Calculated properties

Crystal	Space group	Case	Method	Result
Ti2NbNi3Cu3Al3	No. 44	-	BEEF-vdW	electronic density of states near the Fermi level (within about 0.4 eV) 0.412 states/eV per atom; energy relative to the composition-weighted average of TiNiCuAl and NbNiCuAl in their F-43m forms -15.09 meV atom⁻¹
enargite Cu3AsS4	-	In at the Cu position (site 2 of 2), 1 of 12 replaced	SOGGA	electronic density of states near the Fermi level (within about 0.4 eV) 0.359 states/eV per atom
CuO	No. 131	Sn at the Cu position, 1 of 16 replaced	r²SCAN	electronic density of states near the Fermi level (within about 0.4 eV) 0.569 states/eV per atom
Ag2CuAl2	No. 166	neutral vacant Al site, 35 atoms per supercell	HSE	electronic density of states near the Fermi level (within about 0.4 eV) 0.265 states/eV per atom
Ti2In	No. 139	Pb at the In position, 1 of 9 replaced	HSEsol	electronic density of states near the Fermi level (within about 0.4 eV) 0.578 states/eV per atom
Ta5Nb3C8	P4/mmm	neutral Nb vacancy (site 1 of 2), 32-atom cell	HISS	electronic density of states near the Fermi level (within about 0.4 eV) 0.251 states/eV per atom
Mg9In2Sn	No. 123	neutral vacant Mg site (site 2 of 4), 24 atoms per supercell	HSE03	electronic density of states near the Fermi level (within about 0.4 eV) 0.380 states/eV per atom
Y3RhAlIn2Ge2	No. 40	-	GAM	electronic density of states near the Fermi level (within about 0.4 eV) 0.364 states/eV per atom
SrY3Zn4	No. 123	-	r²SCAN	electronic density of states near the Fermi level (within about 0.4 eV) 0.702 states/eV per atom
Au3Ag12Cu	P4/mmm	Pd substituting for Ag (site 1 of 5), 1 in 24	GAM	electronic density of states near the Fermi level (within about 0.4 eV) 0.312 states/eV per atom
SnGe6Si	No. 8	neutral vacant Ge site (site 6 of 6), 32 atoms per supercell	GGA-PBEsol	electronic density of states near the Fermi level (within about 0.4 eV) 0.160 states/eV per atom
Rh4CuAl5	P4/mmm	Co substituting for Rh (site 2 of 2), 1 in 16	N12	electronic density of states near the Fermi level (within about 0.4 eV) 0.278 states/eV per atom
Ta3B2	No. 127	Ti at the Ta position (12-fold site), 1 of 18 replaced	r2SCAN+D3(BJ)	electronic density of states near the Fermi level (within about 0.4 eV) 0.300 states/eV per atom
Y4Ga3Al	No. 25	neutral Y antisite on the Ga site (site 3 of 3), 32 atoms per supercell	r2SCAN+SOC	electronic density of states near the Fermi level (within about 0.4 eV) 0.753 states/eV per atom
PtPdSi2	No. 11	neutral vacant Pd site, 32 atoms per supercell	GGA-PBEsol	electronic density of states near the Fermi level (within about 0.4 eV) 0.257 states/eV per atom
TaW4N5	No. 8	neutral O interstitial, 30 atoms per supercell	BLYP	electronic density of states near the Fermi level (within about 0.4 eV) 0.387 states/eV per atom